LuIn3 [Pm-3m, No. 221] by GGA-PBEsol -> B_0 63 GPa
BaPd2Zn5 [Immm, No. 71] by PET-OMat-S (machine-learned potential) -> B_0 36 GPa
MgBeMn4Se6 [P3m1, No. 156] by SevenNet-0 (machine-learned potential) -> B_0 49 GPa
ScNaSnS4 [Imma, No. 74] by GGA-PBEsol -> B_0 54 GPa
CoNi2Al8 [P-1, No. 2] by GGA-PBEsol (remark: doubtful: it relaxed to a cell whose proportions differ from the given one's by over 8%) -> B_0 106 GPa
ScZrCoZn [P4mm, No. 99] by MACE-MPA-0 (machine-learned potential) -> B_0 89 GPa
In2Ga2AsSb3 [R-3m, No. 166], same cell size and shape as In2Ga2PSb3 by SevenNet-0 (machine-learned potential) -> B_0 54 GPa
MgZn6Te7 [R3m, No. 160] by PET-OMat-S (machine-learned potential) -> B_0 39 GPa
cubic MoC [Fm-3m] by vdW-DF-cx -> B_0 352 GPa
EuMg5Ga2 [Immm, No. 71] by SevenNet-0 (machine-learned potential) -> B_0 35 GPa
Cs4Au2SbP [Amm2] by GGA-PBEsol -> B_0 17 GPa
RbZnCoH6 [P312, No. 149] by DFT-LDA -> B_0 46 GPa
TiRu2Al5 [Pmmm, No. 47] by MACE-MPA-0 (machine-learned potential) -> B_0 157 GPa
CrCu3Te4 [P-43m, No. 215] by MACE-MPA-0 (machine-learned potential) -> B_0 24 GPa
Ca2MgAu2 [Immm] by r²SCAN -> B_0 54 GPa
PdCu2In2 [R-3m, No. 166] by HSE -> B_0 106 GPa
Cr2Rh5Pt [I4/mmm, No. 139] by PET-OMat-S (machine-learned potential) -> B_0 216 GPa
BaCu2Al [R-3m, No. 166] by r²SCAN -> B_0 54 GPa
Pb3Cl4Br2 [P-3m1, No. 164] by GGA-PBEsol -> B_0 40 GPa
B11 TiAg [P4/nmm] by GGA-PBEsol -> B_0 122 GPa
ScWMo4 [C2/m, No. 12] by PET-MAD-S 1.6 (machine-learned potential) -> B_0 181 GPa
Ni3Sn [I4/mmm] by r²SCAN -> B_0 186 GPa
Au2TiF6 [P-31m, No. 162] by PET-MAD-S 1.6+D3(BJ) (machine-learned potential) (remark: doubtful: the cell is unstable against strain in DFT) -> B_0 85 GPa
Y8AlSb3Te4 [R-3m] by MACE-MPA-0 (machine-learned potential) -> B_0 55 GPa
La2CoGa10 [I4/mmm, No. 139] by MACE-MPA-0 (machine-learned potential) -> B_0 69 GPa
Sr2ScAgO6 [Fm-3m] by MACE-MPA-0 (machine-learned potential) -> B_0 117 GPa
SrAg2SeTe [P3m1, No. 156] by PET-OMAD-S (machine-learned potential) -> B_0 48 GPa
Rb2Ag2ZrSe4 [C222, No. 21] by PET-MAD-S 1.6 (machine-learned potential) -> B_0 22 GPa
RbScSSe [R3m], on the lattice of KScSSe by GGA-PBEsol -> B_0 61 GPa
Hf2Nb2C3 [C2/m, No. 12] by PET-MAD-S 1.6 (machine-learned potential) -> B_0 194 GPa
ZrScZn4 [P63mc, No. 186] by PET-OMAD-S (machine-learned potential) -> B_0 95 GPa
CuHgInTe3 [Cm] by GGA-PBEsol -> B_0 47 GPa